{"compound": "Ta2Se9", "space_group": "P-1", "system": "neutral Se vacancy (site 4 of 9), 44-atom cell", "method": "r2SCAN+D3(BJ)", "remark": "doubtful: the cell, or its vacuum, may be too small for this result", "avg. 1NN radial relaxation around the defect (+ outward, − inward) [Å]": -0.211, "max. displacement of host atoms [Å]": 1.026}